When SiBr4 (space group I-42m) (at 1 GPa) is calculated with GW (G0W0@PBEsol), the computed energy band gap is 6.6 eV.
We ran HSE06 on B5PAs3Sb (space group R3m) and found that its computed energy band gap is 1.1 eV.
We ran HSE06+D3(BJ) on monoclinic InSb3SeTe5 (space group Pm, monoclinic) (remark: doubtful: the gap is so narrow that the bands may be crossed or inverted) and found that its computed energy band gap is 0.1 eV.
When K2CdSiSe4 (space group I-4) is calculated with DD-RSH-CAM, the computed energy band gap is 3.7 eV.
We ran HSE06 on tetragonal Rb2AsBr5 (space group I4mm, tetragonal) and found that its computed energy band gap is 3.4 eV.
We ran HSE06 on monoclinic K2NaInI4 (space group P2/m, monoclinic) and found that its computed energy band gap is 3.5 eV.
We ran PBEsol on rhombohedral Sc2Te3 (space group R-3c, rhombohedral) and found that its computed energy band gap is 0.1 eV.
We ran PBEsol on RuO2 (space group P42/mnm) (+3.6% shear strain between [110] and [001]) and found that its computed energy band gap is 0.0 eV. In experiments on unstrained RuO2 (rutile, P42/mnm), the band gap is 0 eV (metallic, no gap).